DFT results

In the lab, ZnTe (F-43m) shows a band gap of 2.28 eV (298 K). HSE06@PBE gives ZnTe (zinc telluride) a computed widest gap near the Fermi level of 2.375 eV and a computed gap between filled and empty levels of 2.375 eV.